- C3H12Ag2Br2N6S3 (space group No. 13): r2SCAN+rVV10 computed lowest direct bandgap 3.15 eV
- Ba2Na3B6O12F (space group No. 176): HSE computed lowest direct bandgap 6.58 eV, computed band gap including spin-orbit coupling 6.44 eV
- elpasolite-type N2H8NaAlF6: GW (G₀W₀@r2SCAN) computed lowest direct bandgap 11.76 eV, spectral weight of the quasiparticle peak at the VBM 0.82, quasiparticle renormalization factor Z at the CBM 0.90
- In2MnTlO6 (space group No. 1): HSE computed lowest direct bandgap 1.58 eV, computed band gap including spin-orbit coupling 1.59 eV